When substitutional fluorine on the sulfur site in high-temperature germanium disulfide (4e site at (0.22, 0.04, 0.38), most favorable growth conditions for the defect) is calculated with r²SCAN+rVV10 with HSE06 band edges (remark: further charges may be stable), the ΔHf (EF = E_VBM + Eg/2) is 1.21 eV.
When P vacancy in BaPt2P3 (space group P21/c) (site 4e at 0.07 0.12 0.57, in the growth that favours it most) is calculated with r²SCAN with HSE06 band edges (remark: further charges may be stable), the ΔHf (EF = E_VBM + Eg/2) is 1.76 eV.
We ran r²SCAN+rVV10 with HSE06 band edges on a hydrogen interstitial defect in monoclinic barium phosphide BaP₃ (space group C2/m) (in the growth environment that most promotes this defect) and found that its ΔHf (EF = E_VBM + Eg/2) is 0.99 eV.
We ran r²SCAN with HSE06 band edges on Ge on B's site in Mg2B2O5 (space group P-1) (site 2i at 0.16 0.12 0.83, in the growth that favours it most) (remark: further charges may be stable) and found that its ΔHf (EF = E_VBM + Eg/2) is 2.67 eV.
When the potassium vacancy in tetragonal Li₂KAsSe₄ (space group I4̄2m) (in the growth environment that most promotes this defect) is calculated with r²SCAN+rVV10 with HSE06 band edges (remark: further charges may be stable), the ΔHf (EF = E_VBM + Eg/2) is 1.09 eV.
When substitutional terbium on the zinc site in cubic zinc telluride (space group F4̄3m) (in the growth environment that most promotes this defect) is calculated with r²SCAN+rVV10 with HSE06 band edges, the ΔHf (EF = E_VBM + Eg/2) is 1.80 eV.
When the nitrogen vacancy in orthorhombic GaZnON (space group Pca2₁) (chemical potential limit: equilibrium with host decomposition phases) is calculated with r²SCAN with HSE06 band edges (remark: further charges may be stable), the ΔHf (EF = E_VBM + Eg/2) is 1.33 eV.
When As on S's site in RbBS3 (space group P21/c) (site 4e at 0.43 0.68 0.67, in the growth that favours it most) is calculated with r²SCAN with HSE06 band edges, the ΔHf (EF = E_VBM + Eg/2) is 1.05 eV.
We ran r²SCAN+rVV10 with HSE06 band edges on Li on Sn's site in alpha-SnSe (space group Pnma) (in the growth that favours it most) and found that its ΔHf (EF = E_VBM + Eg/2) is 0.30 eV.
When substitutional fluorine on the oxygen site in monoclinic SrZn₂As₂O₈ (space group P2₁/c) (4e site at (0.42, 0.21, 0.57), most favorable growth conditions for the defect) is calculated with r²SCAN with HSE06 band edges, the ΔHf (EF = E_VBM + Eg/2) is 0.96 eV.
When the sulfur vacancy in monoclinic hexaindium heptasulfide (space group P2₁/m) (2e site at (0.24, 0.25, 0.23), most favorable growth conditions for the defect) is calculated with r²SCAN with HSE06 band edges (remark: further charges may be stable), the ΔHf (EF = E_VBM + Eg/2) is 1.29 eV.
We ran r²SCAN+rVV10 with HSE06 band edges on substitutional selenium on the arsenic site in CaAl2Si2-type Mg₂BaAs₂ (in the growth environment that most promotes this defect) and found that its ΔHf (EF = E_VBM + Eg/2) is -0.11 eV.
We ran r²SCAN with HSE06 band edges on gallium on the strontium site in triclinic strontium gallium oxide Sr₃Ga₄O₉ (space group P1̄) (Wyckoff position 2i (0.31, 0.21, 0.46), at the chemical potential limit that most favours the defect) and found that its ΔHf (EF = E_VBM + Eg/2) is 0.68 eV.
When Cl on O's site in Mg2TiO4 (space group P4122) (site 8d at 0.03 0.26 0.75, in the growth that favours it most) is calculated with r²SCAN with HSE06 band edges (remark: further charges may be stable), the ΔHf (EF = E_VBM + Eg/2) is -0.11 eV.
We ran r²SCAN with HSE06 band edges on a hydrogen interstitial defect in orthorhombic bismuth copper platinum sulfide BiCuPtS₃ (space group P2₁2₁2₁) (in the growth environment that most promotes this defect) and found that its ΔHf (EF = E_VBM + Eg/2) is 1.18 eV.
When the potassium vacancy in tetragonal potassium uranate (space group I4/mmm) (in the growth environment that most promotes this defect) is calculated with r²SCAN with HSE06 band edges, the ΔHf (EF = E_VBM + Eg/2) is 0.76 eV.
We ran r²SCAN with HSE06 band edges on substitutional nitrogen on the oxygen site in orthorhombic Sn₇GeO₁₆ (space group Immm) (8l Wyckoff site, x = 0, y = 0.19, z = 0.38, chemical potential limit most favouring the defect) (remark: further charges may be stable) and found that its ΔHf (EF = E_VBM + Eg/2) is 2.64 eV.
When substitutional iodine on the selenium site in triclinic indium selenide InSe₃ (space group P1) (lattice site 1a (0.56 0.9 0.86), growth environment most favourable for its incorporation) is calculated with r²SCAN+rVV10 with HSE06 band edges, the ΔHf (EF = E_VBM + Eg/2) is 1.73 eV.
We ran r²SCAN with HSE06 band edges on substitutional aluminum on the lithium site in ferroelectric lithium niobate (space group R3c) (in the growth environment that most promotes this defect) (remark: further charges may be stable) and found that its ΔHf (EF = E_VBM + Eg/2) is -2.59 eV.
When the thorium vacancy in triclinic Rb₄Th₂P₆Se₁₈ (space group P1̄) (Wyckoff position 2i (0.19, 0.78, 0.28), at the chemical potential limit that most favours the defect) is calculated with r²SCAN+rVV10 with HSE06 band edges (remark: further charges may be stable), the ΔHf (EF = E_VBM + Eg/2) is 0.89 eV.
We ran r²SCAN with HSE06 band edges on substitutional aluminum on the magnesium site in ilmenite-type magnesium metagermanate (in the growth environment that most promotes this defect) (remark: further charges may be stable) and found that its ΔHf (EF = E_VBM + Eg/2) is 0.01 eV.
We ran r²SCAN+rVV10 with HSE06 band edges on substitutional niobium on the tungsten site in hexagonal tungsten molybdenum selenide W₂MoSe₆ (space group P6̄m2) (in the growth environment that most promotes this defect) and found that its ΔHf (EF = E_VBM + Eg/2) is -0.18 eV.
We ran r²SCAN with HSE06 band edges on substitutional sulfur on the oxygen site in orthorhombic-II hafnia (4c position, (x, y, z) = (0.48, 0.25, 0.84), growth chemical potentials minimizing the defect's E_form) (remark: further charges may be stable) and found that its ΔHf (EF = E_VBM + Eg/2) is 2.30 eV.
When a hydrogen interstitial defect in monoclinic rubidium actinium bismuth sulfide Rb₃Ac₂BiS₆ (space group C2/m) (in the growth environment that most promotes this defect) is calculated with r²SCAN+rVV10 with HSE06 band edges, the ΔHf (EF = E_VBM + Eg/2) is 1.51 eV.
When a native oxygen interstitial in monoclinic Al₄SiO₈ (space group C2/m) (in the growth environment that most promotes this defect) is calculated with r²SCAN with HSE06 band edges, the ΔHf (EF = E_VBM + Eg/2) is 1.71 eV.
We ran r²SCAN+rVV10 with HSE06 band edges on K on Cu's site in KCuS (space group Pnma) (in the growth that favours it most) and found that its ΔHf (EF = E_VBM + Eg/2) is 0.86 eV.
When interstitial Si in Na2Ca3Si6O16 (space group P-1) (in the growth that favours it most) is calculated with r²SCAN with HSE06 band edges, the ΔHf (EF = E_VBM + Eg/2) is 1.11 eV.
We ran r²SCAN with HSE06 band edges on substitutional carbon on the gallium site in beta-gallium(III) oxide (space group C2/m) (Wyckoff position 4i (0.09, 0, 0.29), at the chemical potential limit that most favours the defect) (remark: further charges may be stable) and found that its ΔHf (EF = E_VBM + Eg/2) is 1.12 eV.
We ran r²SCAN+rVV10 with HSE06 band edges on the aluminum vacancy in orthorhombic gallium aluminum antimonide GaAl₄Sb₅ (space group Imm2) (defect at 4d (0, 0.4, 0.0), synthesis conditions under which it forms most readily) (remark: further charges may be stable) and found that its ΔHf (EF = E_VBM + Eg/2) is 2.02 eV.
We ran r²SCAN with HSE06 band edges on the oxygen vacancy in NASICON-type SrZr₄P₆O₂₄ (Wyckoff position 18f (0.0, 0.18, 0.09), at the chemical potential limit most favorable to the defect) and found that its ΔHf (EF = E_VBM + Eg/2) is 1.67 eV.
When substitutional vanadium on the magnesium site in tetragonal copper magnesium aluminum selenide CuMg₂AlSe₄ (space group I4̄2m) (in the growth environment that most promotes this defect) is calculated with r²SCAN with HSE06 band edges (remark: further charges may be stable), the ΔHf (EF = E_VBM + Eg/2) is 1.12 eV.
When the copper vacancy in tetragonal copper zinc aluminum sulfide CuZn₂AlS₄ (space group I4̄2m) (in the growth environment that most promotes this defect) is calculated with r²SCAN with HSE06 band edges, the ΔHf (EF = E_VBM + Eg/2) is -0.27 eV.